First-principles data

WC gives a (11-20)-oriented surface of K4HgP2 [R-3m, no. 166] (5.6-Å-thick slab) a calculated smallest direct gap of 1.081 eV.